Sr2LuF7 in I4mm
functional: G0W0 with spin-orbit coupling
calculated bandgap: 9.89 eV

hexagonal B4 Os3 Pa2 Ru3 in P6/mmm
functional: r2SCAN
calculated bandgap: 0.00 eV